Calculated properties

DFT (LDA) predicts that Ta<sub>2</sub>SiC [R-3m] has a N(E) within ~0.2 eV of E<sub>F</sub> of 0.631 states/eV per atom and an average v<sub>F</sub> of 5.291 10⁵ m/s.